## tetragonal Mg₂CoRh₅B₂(210) surface [P4/mbm, #127], outermost layer Mg, subsurface Rh (out of CoRh₃) and Mg
r2SCAN results
work function φ: 4.38 eV

## monoclinic Sr₂RhSbO₆ [P2₁/c, #14], V_Rh center
r2SCAN with HSE06 band edges results
remark: further charges may be stable
emission linewidth at 300 K for electron capture by the -2 charge state: 0.47 eV

## Sc2CF2 [R-3m]
r2SCAN+rVV10 results
computed energy band gap of an isolated layer: 1.29 eV
computed monolayer direct band gap: 1.72 eV

## tetragonal ordered CuGa₀.₅Al₀.₅Te₂ [I4̄, #82], V_Cu center, site 2c at 0 0.5 0.25
HSE06 results
E(0/-) - E_VBM: 0.04 eV
E_CBM - E(0/-): 1.55 eV